Calculated properties

Sr5Ni4Zn in C2/m by r²SCAN => cohesive energy E_c 2.91 eV atom⁻¹, total DOS at the Fermi energy 0.65 per eV per atom, γ_bare 15.2 mJ/(mol K²), ρ 4.29 g cm⁻³
Ba2Zn in Cmc2_1 by r²SCAN => cohesive energy E_c 1.95 eV atom⁻¹, total DOS at the Fermi energy 0.74 per eV per atom, γ_bare 5.19 mJ/(mol K²), ρ 4.13 g cm⁻³
SrLa2Y in R-3m by r²SCAN => cohesive energy E_c 3.37 eV atom⁻¹, total DOS at the Fermi energy 1.09 per eV per atom, γ_bare 10.28 mJ/(mol K²), ρ 4.61 g cm⁻³